amorphous SiO2 film surface with an areal OH density of 4.1/nm², GeH4 adsorbed, 1.45 nm² slab cell, gas phase at 10 Pa by transition-state theory on r2SCAN+rVV10 (remark: not checked against measurements; one patch of a glass that a learned potential made; the reference surface relaxed to a lower form; the slab has a lower form) → log10(equilibrium coverage) of the molecularly adsorbed species at 250 °C, as a fraction of sites and with reactions neglected -7.8
amorphous Si3N4 with 4.3 NH2 and 4.3 NH per nm², diethyl disulfide adsorbed, 1.16 nm² cell, gas at 10 Pa by transition-state theory on rev-vdW-DF2//r2SCAN+rVV10 (remark: not checked against measurements; one patch of a glass that a learned potential made; the slab has a lower form) → log10(equilibrium coverage) of the molecularly adsorbed species at 250 °C, as a fraction of sites and with reactions neglected -7.4
Ru (0001), bare, Hf(NO3)4 adsorbed on a full inhibitor layer of butanethiol (bound by BuSH → C4H9S* + ½ H2; 5.7 per nm²), less one molecule per cell,, 1.57 nm² slab cell, gas phase at 10 Pa by transition-state theory on optB88-vdW//r2SCAN+rVV10 (remark: not checked against measurements; the adsorbed precursor is ionized, so this holds only at about one per cell; with estimated vibrations) → log10(equilibrium coverage) of the molecularly adsorbed species at 250 °C, as a fraction of sites and with reactions neglected -2.1
amorphous Al2O3 film surface with an areal OH density of 7.2/nm², dicarbonyl(methylcyclopentadienyl)(nitrosyl)molybdenum adsorbed on a full inhibitor layer of (dimethylamino)trimethylsilane (bound by SiMe3(NMe2) + H* → SiC3H9* + C2H7N; 2.7 per nm²), 1.11 nm² slab cell, gas phase at 10 Pa by transition-state theory on optB88-vdW//r2SCAN+rVV10 (remark: not checked against measurements; one patch of a glass that a learned potential made; the slab has a lower form; with estimated vibrations) → log10(equilibrium coverage) of the molecularly adsorbed species at 250 °C, as a fraction of sites and with reactions neglected -5.8
W (110), bare, Mo(CO)6 adsorbed on a full inhibitor layer of trichloro(propyl)silane (bound by Si(nPr)Cl3 → SiC3H7* + 3 Cl*; 1.3 per nm²), 1.48 nm² slab cell, gas phase at 10 Pa by transition-state theory on r2SCAN+rVV10 (remark: not checked against measurements; the adsorbed molecule has taken so much charge that it has all but reacted; the inhibitors move aside, over an unknown barrier; with estimated vibrations) → log10(equilibrium coverage) of the molecularly adsorbed species at 250 °C, as a fraction of sites and with reactions neglected 0.0